DFT results

Calculations on monoclinic Al$_2$Se$_3$S$_2$ (space group Cm) (+2% uniaxial strain along [010], other dimensions held) with HSE yield a computed direct band gap of 3.011 eV, a hole effective mass (harmonic mean over directions) of 1.126 m0, an E(ε) − E(0) of 2.749 meV/atom and a stress along the uniaxial loading direction (positive for tension) of 1.861 GPa.

Calculations on rhombohedral Pb$_2$MnGa$_2$O$_6$ (space group R$\bar{3}$m) (at 5 GPa) with TASK yield an electronic density of states near the Fermi level (within about 0.4 eV) of 0.219 states/eV per atom, a spin polarization P close to the Fermi level of 73.22 % and a largest local magnetic moment (spin contribution) of 4.386 μ_B.

Calculations on Ti2ZnN (space group P63/mmc) with r²SCAN yield a computed band gap E$_g$ of 0.0 eV.

With r²SCAN, we obtain for tetragonal CrOF$_2$ (space group P4/mmm) (remark: not the ground state) an electronic density of states near the Fermi level (within about 0.2 eV) of 0.149 states/eV per atom, a spin polarization P close to the Fermi level of 100 %, a modulus of rigidity (Hill average) of 81.56 GPa, a Hill-averaged Young's modulus of 207.0 GPa, an elastic constant C$_{11}$ of 350.8 GPa and an elastic constant C$_{12}$ of 21.42 GPa.

With PET-OMat-S (machine-learned potential), we obtain for ZrMnPd6 (space group P4/mmm) a lowest optical-branch frequency at the BZ center (negative for an imaginary mode) of 96.93 cm⁻¹.

Calculations on trigonal CoAs$_2$O$_6$ (space group P$\bar{3}$1m) with optPBE-vdW yield an average volume per atom of 10 Å³/atom.

Calculations on rhombohedral GeBiTe$_3$ (space group R$\bar{3}$) (on the lattice of SiBiTe3) with HSE06+D3 yield a computed direct band gap of 1.005 eV.

With DFT-LDA, we obtain for PbCd2SeTe2 (space group P3m1) (at 1 GPa) (remark: doubtful: the result may owe much to the strain of another method's geometry) a computed band gap E$_g$ of 0.2 eV.

With PET-OMat-S (machine-learned potential), we obtain for TiZr3Ni4 (space group Pmmm) a lowest optical-branch frequency at the BZ center (negative for an imaginary mode) of -51.26 cm⁻¹.

With evGW0@PBEsol, we obtain for BeCN2 (space group I-42d) a computed direct band gap of 7.135 eV.

With MVS, we obtain for trigonal SnMoS$_2$Se$_2$ (space group P$\bar{3}$m1) an electronic density of states near the Fermi level (within about 0.2 eV) of 0.203 states/eV per atom.

Calculations on tetragonal ordered Mg$_{0.5}$Zn$_{0.5}$PbSe$_2$ (space group I$\bar{4}$) with GGA-PBEsol yield an average volume per atom of 31 Å³/atom.

With EAM (force field), we obtain for tetragonal ZrTa$_2$Fe$_3$ (space group P4/mmm) (+1.2% biaxial strain in the (001) plane) an average volume per atom of 15 Å³/atom.

With r2SCAN+D3(BJ), we obtain for monoclinic auric chloride (AuCl$_3$) (space group P2$_1$/c) (at 1 GPa) a distance from Cl to its farthest first-shell neighbor of 2.350 Å and a volume strain ε$_V$ of -6.123 %.

Calculations on orthorhombic scandium sesquiselenide (Sc$_2$Se$_3$) (space group Fddd) with r²SCAN yield an average volume per atom of 24 Å³/atom.

With GGA-PBEsol, we obtain for Nb2S5 (space group C2/m) an average volume per atom of 23 Å³/atom.